{"compound": "anatase TiO2", "space_group": "I4_1/amd", "system": "substitutional vanadium on the titanium site, spin state with total moment 1 μB for defect charge 0 and 2 μB for defect charge -1", "method": "DFT-HSE06", "remark": "such barriers missed their lab check, and real ones can be far lower", "classical activation energy for electron capture at charge 0, from the CC diagram [eV]": 0.02, "nonradiative electron capture barrier in the Marcus approximation, charge state 0 before capture [eV]": 0.02}
{"compound": "alpha-GaN", "system": "substitutional magnesium on the gallium site next to substitutional cadmium on the gallium site (Mg(Ga)–Cd(Ga)), spin state with total moment 1 μB for defect charge -1 and 0 μB for defect charge -2", "method": "HISS", "remark": "the pair isn't bound at some charges; such barriers missed their lab check, and real ones can be far lower", "classical activation energy for electron capture at charge -1, from the CC diagram [eV]": 1.13, "nonradiative electron capture barrier in the Marcus approximation, charge state -1 before capture [eV]": 1.53, "Marcus barrier for valence-band hole capture by the -2 charge state [eV]": 0.30}
{"compound": "InGaZnO4", "space_group": "P2/m", "system": "missing gallium atom next to substitutional silicon on the gallium site (V(Ga)–Si(Ga)), ordered cations, spin moment of 1 μB in the +1 charge state and 0 μB in the 0 charge state", "method": "DD-r2SCAN", "remark": "one charge is never the lowest (negative U); from an extrapolated curve; such barriers missed their lab check, and real ones can be far lower", "height of the crossing point above the initial-state minimum in the configuration coordinate diagram, hole capture at q = 0 [eV]": 0.11}
{"compound": "diamond cubic Si", "system": "silicon self-interstitial next to germanium on a lattice site (Si(i)–Ge(Si)), spin state with total moment 0 μB for defect charge +2 and 1 μB for defect charge +1", "method": "DFT-HSE06", "remark": "one charge is never the lowest (negative U); from an extrapolated curve; such barriers missed their lab check, and real ones can be far lower", "classical activation energy for electron capture at charge +2, from the CC diagram [eV]": 0.11, "nonradiative electron capture barrier in the Marcus approximation, charge state +2 before capture [eV]": 0.02, "Marcus barrier for valence-band hole capture by the +1 charge state [eV]": 0.17}
{"compound": "alpha-Al2O3", "space_group": "R-3c", "system": "Y on Al's site next to a vacancy of O, net spin 1 μB at charge +3 and 0 μB at charge +2", "method": "DFT-r2SCAN", "remark": "one charge would lose its carrier to a band; from an extrapolated curve; such barriers missed their lab check, and real ones can be far lower", "height of the crossing point above the initial-state minimum in the configuration coordinate diagram, hole capture at q = +2 [eV]": 0.51, "Marcus barrier for valence-band hole capture by the +2 charge state [eV]": 0.52}
{"compound": "zinc-blende ZnSe", "system": "hydrogen interstitial defect (H(i)), spin state with total moment 1 μB for defect charge 0 and 0 μB for defect charge -1", "method": "HISS", "remark": "one charge is never the lowest (negative U); one vibration describes it poorly; from an extrapolated curve; such barriers missed their lab check, and real ones can be far lower", "height of the crossing point above the initial-state minimum in the configuration coordinate diagram, hole capture at q = -1 [eV]": 0.14}
{"compound": "4H-SiC", "system": "hydrogen interstitial defect next to a missing carbon atom (H(i)–V(C)), at the h site of C, total magnetic moment 0 μ_B for q = +3 and 1 μ_B for q = +2, metastable configuration for q = +3", "method": "DD-r2SCAN", "remark": "one charge is never the lowest (negative U); one vibration describes it poorly; such barriers missed their lab check, and real ones can be far lower", "height of the crossing point above the initial-state minimum in the configuration coordinate diagram, hole capture at q = +2 [eV]": 0.06, "Marcus barrier for valence-band hole capture by the +2 charge state [eV]": 0.01}
{"compound": "A-La2O3", "system": "substitutional nitrogen on the oxygen site (N(O)), spin state with total moment 0 μB for defect charge +5 and 1 μB for defect charge +4", "method": "DD-r2SCAN", "remark": "an unsure charge correction; the host also self-traps holes; such barriers missed their lab check, and real ones can be far lower", "height of the crossing point above the initial-state minimum in the configuration coordinate diagram, hole capture at q = +4 [eV]": 0.01, "Marcus barrier for valence-band hole capture by the +4 charge state [eV]": 0.01}
{"compound": "diamond-cubic Ge", "space_group": "Fd-3m", "system": "vacancy of Ge next to interstitial O, net spin 0 μB at charge 0 and 1 μB at charge -1", "method": "HISS", "remark": "such barriers missed their lab check, and real ones can be far lower", "classical activation energy for electron capture at charge 0, from the CC diagram [eV]": 0.61, "nonradiative electron capture barrier in the Marcus approximation, charge state 0 before capture [eV]": 0.51, "Marcus barrier for valence-band hole capture by the -1 charge state [eV]": 0.20}
{"compound": "alpha-quartz GeO2", "space_group": "P3121", "system": "S on O's site, net spin 0 μB at charge +2 and 1 μB at charge +1, in a metastable form at charge +1", "method": "DD-r2SCAN", "remark": "it has rearranged away from the named sites; the same atoms are lower as another defect; from an extrapolated curve; such barriers missed their lab check, and real ones can be far lower", "classical activation energy for electron capture at charge +2, from the CC diagram [eV]": 0.78}
{"compound": "bixbyite In2O3", "system": "substitutional magnesium on the indium site (Mg(In)), at the In site with 6 O neighbors (average distance 2.19 Å), spin moment 1 μB in the 0 charge state and 0 μB in the -1 charge state, with the -1 charge state in a metastable structure", "method": "DD-r2SCAN", "remark": "the same atoms are lower as another defect; such barriers missed their lab check, and real ones can be far lower", "classical activation energy for electron capture at charge 0, from the CC diagram [eV]": 0.09}
{"compound": "monoclinic ZrO2", "space_group": "P2_1/c", "system": "substitutional magnesium on the zirconium site (Mg(Zr)), spin state with total moment 1 μB for defect charge +1 and 0 μB for defect charge 0", "method": "DFT-HSE06", "remark": "the same atoms are lower as another defect; such barriers missed their lab check, and real ones can be far lower", "classical activation energy for electron capture at charge +1, from the CC diagram [eV]": 1.60}
{"compound": "cubic GaAs", "system": "nitrogen interstitial defect (N(i)), net spin moment: 0 μB for charge +1, 1 μB for charge 0, metastable defect configuration for charge +1", "method": "DD-r2SCAN", "remark": "one charge would lose its carrier to a band; such barriers missed their lab check, and real ones can be far lower", "height of the crossing point above the initial-state minimum in the configuration coordinate diagram, hole capture at q = 0 [eV]": 0.03, "Marcus barrier for valence-band hole capture by the 0 charge state [eV]": 0.03}
{"compound": "cubic diamond (C)", "system": "oxygen on a lattice site next to beryllium on a lattice site (O(C)–Be(C)), spin state with total moment 1 μB for defect charge -1 and 0 μB for defect charge -2", "method": "DFT-r2SCAN", "remark": "such barriers missed their lab check, and real ones can be far lower", "classical activation energy for electron capture at charge -1, from the CC diagram [eV]": 0.04, "nonradiative electron capture barrier in the Marcus approximation, charge state -1 before capture [eV]": 0.02}
{"compound": "alpha-quartz SiO2", "space_group": "P3_221", "system": "substitutional tin on the silicon site next to substitutional phosphorus on the silicon site (Sn(Si)–P(Si)), net spin moment: 1 μB for charge 0, 0 μB for charge -1, metastable defect configuration for charge 0", "method": "DFT-HSE06", "remark": "one vibration describes it poorly; such barriers missed their lab check, and real ones can be far lower", "classical activation energy for electron capture at charge 0, from the CC diagram [eV]": 0.35, "nonradiative electron capture barrier in the Marcus approximation, charge state 0 before capture [eV]": 0.16, "Marcus barrier for valence-band hole capture by the -1 charge state [eV]": 1.62}
{"compound": "monoclinic HfO2", "system": "substitutional lutetium on the hafnium site next to substitutional indium on the hafnium site (Lu(Hf)–In(Hf)), net spin moment: 1 μB for charge -1, 0 μB for charge -2, metastable defect configuration for charge -1", "method": "DD-r2SCAN", "remark": "one charge is never the lowest (negative U); the pair isn't bound at some charges; the host also self-traps holes; from an extrapolated curve; such barriers missed their lab check, and real ones can be far lower", "height of the crossing point above the initial-state minimum in the configuration coordinate diagram, hole capture at q = -2 [eV]": 0.01, "Marcus barrier for valence-band hole capture by the -2 charge state [eV]": 0.00}
{"compound": "monoclinic Ga2O3", "system": "substitutional vanadium on the gallium site, at the Ga site with 4 O neighbors (average distance 1.84 Å), spin moment 0 μB in the +2 charge state and 1 μB in the +1 charge state, with the +1 charge state in a metastable structure", "method": "DFT-r2SCAN", "remark": "from an extrapolated curve; such barriers missed their lab check, and real ones can be far lower", "classical activation energy for electron capture at charge +2, from the CC diagram [eV]": 0.03}
{"compound": "ordered Hf0.5Zr0.5O2", "space_group": "Pc", "system": "nitrogen interstitial defect (N(i)), net spin moment: 1 μB for charge +2, 0 μB for charge +1, metastable defect configuration for charge +1", "method": "DFT-HSE06", "remark": "from an extrapolated curve; such barriers missed their lab check, and real ones can be far lower", "classical activation energy for electron capture at charge +2, from the CC diagram [eV]": 0.99}
{"compound": "cubic BN", "system": "nitrogen antisite on the boron site (N(B)), spin state with total moment 1 μB for defect charge +1 and 0 μB for defect charge 0", "method": "DD-r2SCAN", "remark": "from an extrapolated curve; such barriers missed their lab check, and real ones can be far lower", "classical activation energy for electron capture at charge +1, from the CC diagram [eV]": 2.35}
{"compound": "wurtzite ZnO", "system": "substitutional sulfur on the oxygen site (S(O)), spin state with total moment 0 μB for defect charge +2 and 1 μB for defect charge +1", "method": "DD-r2SCAN", "remark": "one charge is never the lowest (negative U); one vibration describes it poorly; from an extrapolated curve; such barriers missed their lab check, and real ones can be far lower", "classical activation energy for electron capture at charge +2, from the CC diagram [eV]": 0.02, "nonradiative electron capture barrier in the Marcus approximation, charge state +2 before capture [eV]": 0.01, "Marcus barrier for valence-band hole capture by the +1 charge state [eV]": 0.39}
{"compound": "C-type Y2O3", "system": "oxygen self-interstitial (O(i)), spin state with total moment 1 μB for defect charge -1 and 0 μB for defect charge -2", "method": "DFT-r2SCAN", "remark": "one charge is never the lowest (negative U); the host also self-traps holes; from an extrapolated curve; such barriers missed their lab check, and real ones can be far lower", "height of the crossing point above the initial-state minimum in the configuration coordinate diagram, hole capture at q = -2 [eV]": 0.01, "Marcus barrier for valence-band hole capture by the -2 charge state [eV]": 0.00}
{"compound": "ZnTe", "space_group": "F-43m", "system": "substitutional cobalt on the zinc site (Co(Zn)), spin state with total moment 3 μB for defect charge 0 and 2 μB for defect charge -1", "method": "HISS", "remark": "from an extrapolated curve; such barriers missed their lab check, and real ones can be far lower", "classical activation energy for electron capture at charge 0, from the CC diagram [eV]": 0.90}
{"compound": "cubic Sc2O3", "system": "substitutional zirconium on the scandium site (Zr(Sc)), scandium site having 6 oxygen neighbours, mean distance 2.12 Å, excess of spin-up over spin-down worth 0 μB at charge +1 and 1 μB at charge 0", "method": "DFT-r2SCAN", "remark": "one charge is never the lowest (negative U); from an extrapolated curve; such barriers missed their lab check, and real ones can be far lower", "classical activation energy for electron capture at charge +1, from the CC diagram [eV]": 0.26, "nonradiative electron capture barrier in the Marcus approximation, charge state +1 before capture [eV]": 0.26, "Marcus barrier for valence-band hole capture by the 0 charge state [eV]": 2.22}
{"compound": "rutile SnO2", "space_group": "P42/mnm", "system": "N on O's site, net spin 1 μB at charge 0 and 0 μB at charge -1", "method": "DFT-r2SCAN", "remark": "from an extrapolated curve; such barriers missed their lab check, and real ones can be far lower", "height of the crossing point above the initial-state minimum in the configuration coordinate diagram, hole capture at q = -1 [eV]": 0.14}